Computed values

Task: estimate the r²SCAN+rVV10 result for the reaction Ge-Ge + NH3 → Ge-NH2 + H-Ge of one molecule with one Ge-Ge bond in amorphous GeSe (at one 2.47 Å bond picked as typical, with the attacked Ge bonded to 2 Se and 2 Ge, and the leaving Ge to 2 Se and 2 Ge at angles of 91°, 102° and 151° to the bond, at the transition state) (remark: a learned potential made the glass).
Answer: imaginary wavenumber with the rest of the glass held still 679 cm-1, distance from the attacked Ge to the leaving Ge 3.59 Å, distance from the attacked Ge to the molecule's N 1.88 Å, distance from the molecule's N to the transferred H 1.55 Å and distance from the leaving Ge to the transferred H 1.61 Å

Q: What does r²SCAN+rVV10 give for the reaction Si-O + CH3OH → Si-OCH3 + H-O of one molecule with one Si-O bond in borophosphosilicate glass with three B and two P to 14 Si (modelled as Si28B6P4O75) (at one 1.6 Å bond picked as typical, with the attacked Si bonded to 4 O, and the leaving O to 2 Si at an angle of 138° to the bond, at the transition state) (remark: the glass is a bond-switching model; a higher saddle may lie on the way)?
A: The imaginary wavenumber with the rest of the glass held still is 774 cm-1, the distance from the attacked Si to the leaving O is 1.81 Å, the distance from the attacked Si to the molecule's O is 1.87 Å, the distance from the molecule's O to the transferred H is 1.34 Å and the distance from the leaving O to the transferred H is 1.12 Å.

Task: estimate the r²SCAN+rVV10 result for the reaction Ti-O + NH3 → Ti-NH2 + H-O of one molecule with one Ti-O bond in a-TiSi2O6 (at one 2.18 Å bond picked for a low product, with the attacked Ti bonded to 6 O, and the leaving O to 3 Ti at angles of 92° and 98° to the bond, at the transition state) (remark: a learned potential made the glass; other bonds change too).
Answer: imaginary wavenumber with the rest of the glass held still 1049 cm-1, distance from the attacked Ti to the leaving O 3.43 Å, distance from the attacked Ti to the molecule's N 2.16 Å, distance from the molecule's N to the transferred H 1.36 Å and distance from the leaving O to the transferred H 1.18 Å

Task: estimate the r²SCAN+rVV10 result for the reaction Si-O + H2S → Si-SH + H-O of one molecule with one Si-O bond in Si36F8O68 model of FSG (SiOF) containing 7 atom % F (at one 1.62 Å bond picked as typical, with the attacked Si bonded to 4 O, and the leaving O to 2 Si at an angle of 142° to the bond, at the transition state) (remark: the glass is a bond-switching model).
Answer: imaginary wavenumber with the rest of the glass held still 722 cm-1, distance from the attacked Si to the leaving O 1.83 Å, distance from the attacked Si to the molecule's S 2.35 Å, distance from the molecule's S to the transferred H 1.72 Å and distance from the leaving O to the transferred H 1.16 Å

Q: What does r²SCAN+rVV10 give for the reaction Ga-O + H2O → Ga-OH + H-O of one molecule with one Ga-O bond in a-InGaZnO4 (at one 1.91 Å bond picked for a low transition state, with the attacked Ga bonded to 5 O, and the leaving O to 2 Ga and 1 In at angles of 104° and 105° to the bond, at the transition state) (remark: a learned potential made the glass; other bonds change too; a higher saddle may lie on the way)?
A: The imaginary wavenumber with the rest of the glass held still is 48 cm-1, the distance from the attacked Ga to the leaving O is 2.61 Å, the distance from the attacked Ga to the molecule's O is 1.99 Å, the distance from the molecule's O to the transferred H is 3.07 Å and the distance from the leaving O to the transferred H is 0.97 Å.

Q: What does r²SCAN+rVV10 give for the reaction B-N + HBr → B-Br + H-N of one molecule with one B-N bond in a-BN (sp²) (at one 1.44 Å bond picked as typical, with the attacked B bonded to 3 N, and the leaving N to 3 B at angles of 110° and 119° to the bond, at the transition state) (remark: the glass is a bond-switching model; the highest of 3 saddles)?
A: The imaginary wavenumber with the rest of the glass held still is 307 cm-1, the distance from the attacked B to the leaving N is 1.48 Å, the distance from the attacked B to the molecule's Br is 3.09 Å, the distance from the molecule's Br to the transferred H is 1.59 Å and the distance from the leaving N to the transferred H is 1.50 Å.